First-principles data

Crystal  Space group  System  Method  Remark  Isotropic ¹⁷O HFCC [MHz]  Uniaxial hyperfine constant b of the oxygen-17 nucleus (A∥ = a + 2b) [MHz]  ¹⁷O quadrupolar coupling constant CQ [MHz]  N↑ − N↓ in the atom's Voronoi cell [electrons]
cubic Y2O3  Ia-3  O–O defect pair (O_i–O_i), charge +1, spin 1/2, about C1 symmetry, nucleus: O with 1 O at 1.32 Å and 2 Y at 2.30 to 2.32 Å, part of the defect and with the most spin  DD-PBE0 on HSE06 geometries  -  -49.0  -97.5  15.2  0.551
alpha-Al2O3  R-3c  Ga–vacancy defect pair (Ga_Al–V_Al), charge 0, spin 3/2, about C1 symmetry, nucleus: O with 2 Al at 1.87 to 1.93 Å and 1 Ga at 2.03 Å, with the most spin  PBEsol on HSE06 geometries  a state with opposed spins is lower; the ground state is unsure  -8.68  -29.7  -8.64  0.593